Computed values

Calculations on the (100) Ba2O8Sn3 surface (space group C2/m) with r2SCAN yield an electron affinity χ from a semilocal functional of 0.38 eV and a semi-local DFT ionization potential (IP) of 3.23 eV.